Computed values

V₂TiB₄ [Immm, orthorhombic] by r2SCAN => mean interband ε2 from 800 to 2500 nm 42
Nb2Zn3Al3 [Pmmm] by r2SCAN => mean interband ε2 from 800 to 2500 nm 14
Pt₂Sb [C2/m, monoclinic] by r2SCAN => mean interband ε2 from 800 to 2500 nm 46
Ga₂ZnLa₃ [P4/mmm, tetragonal] by r2SCAN => mean interband ε2 from 800 to 2500 nm 37
GaIrSr₂ [R3m, rhombohedral] by r²SCAN+rVV10 => mean interband ε2 from 800 to 2500 nm 25
Y2AuGe [P21/m] by r2SCAN => mean interband ε2 from 800 to 2500 nm 18
Dy2Rh3Si5 [Ibam] by r2SCAN => mean interband ε2 from 800 to 2500 nm 32
Ga₃CuCo₂ [P4/mmm, tetragonal] by r2SCAN => mean interband ε2 from 800 to 2500 nm 30
Sn₂Ga₂Zr₅ [Cmce, orthorhombic] by r2SCAN => mean interband ε2 from 800 to 2500 nm 30
Sn₂Cu₂Th [P4/nmm, tetragonal] by r2SCAN => mean interband ε2 from 800 to 2500 nm 40
Zr₃O [P6₃22, hexagonal] by r2SCAN => mean interband ε2 from 800 to 2500 nm 33
SnAlAu₂La [P4/nmm, tetragonal] by r2SCAN => mean interband ε2 from 800 to 2500 nm 25